Simulation summary

HSE06 run on interstitial H near the interface of pseudomorphic Al0.25Ga0.75N on GaN(0001), 2.5 Å into the GaN from interface 2, the N face, (000-1), of GaN against Al0.25Ga0.75N, bonded to 1 N at charge +1, bonded to 3 Ga at charge -1 (remark: one site in one model; a metastable level; this method missed its lab check) finished: vertical charge transition level above the GaN VBM (charge 0 → -1) = 3.08 eV, E_rel (q: 0 → -1, after the vertical transition) = 1.07 eV, vertical charge transition level above the GaN VBM (charge -1 → 0) = 1.12 eV, E_rel (q: -1 → 0, after the vertical transition) = 0.89 eV, offset ΔQ of the potential energy minima in the configuration coordinate diagram, 0/-1 = 2.1 amu^½ Å